Q: What does HSE06@PBE give for monoclinic LiYO2(010) (thickness t = 9.1 Å)?
A: The calculated bandgap energy is 4.42 eV.

Q: What does GGA-PBEsol give for NiFe(10-10) [R-3m, rhombohedral] (thickness t = 5.0 Å)?
A: The average nearest-neighbor distance is 2.414 Å, the film thickness measured between the outermost atomic centers is 4.160 Å and the smallest interatomic separation is 2.394 Å.

Q: What does GGA-PBEsol give for h-MgO(11-20) (thickness t = 8.8 Å)?
A: The electron affinity (EA) is 2.33 eV.
Experimentally, MgO (Fm-3m) has an electron affinity of 1 eV.

Q: What does HSE give for neutral Va_{Ti} (site 2 of 2) in ZrTi3O8 [C222, orthorhombic] (36-atom host supercell) (remark: doubtful)?
A: The net spin magnetic moment per cell is 4 μB.

Task: estimate the r2SCAN+rVV10 result for neutral Va_{Te} (site 4 of 4) in BiSb3Se2Te4 [Cm, monoclinic] (relative to the pure elements, supercell of 30 atoms) (remark: doubtful: it includes the strain energy of another functional's geometry).
Answer: defect formation energy 1.58 eV

Task: estimate the GGA-PBEsol result for the (001) surface of TiO2 [Pnma] (9.0 Å film).
Answer: average nearest-neighbor distance 1.838 Å, film thickness measured between the outermost atomic centers 7.738 Å and smallest interatomic separation 1.784 Å

Task: estimate the PW91 result for ZrSiO4(110) [F-43m, cubic] (thickness t = 8.8 Å).
Answer: electron affinity (EA) 4.78 eV

Q: What does GGA-PBEsol give for Mn3Ge(111) [Pm-3m, cubic] (thickness t = 10.4 Å)?
A: The surface formation energy is 2.11 J m-2.

Task: estimate the PET-MAD-S 1.6+D3(BJ) (machine-learned potential) result for a sheet of W2MoS6 [Cm] (3 layers).
Answer: energy of cleavage 0.54 J m-2

Q: What does GGA-PBEsol give for beta-brass (CuZn) [Pm-3m, cubic]?
A: The electronic DOS in a window of about ±0.4 eV centered on the Fermi energy is 0.244 states/eV per atom.

Q: What does GGA-PBE give for VCoSi(010) [Pnma, orthorhombic] (thickness t = 7.1 Å)?
A: The electronic DOS in a window of about ±0.2 eV centered on the Fermi energy is 1.335 states/eV per atom.

Task: estimate the PET-MAD-S 1.6 (machine-learned potential) result for CsK3F4 [Pm-3m, cubic].
Answer: enthalpy of formation -2.89 eV atom⁻¹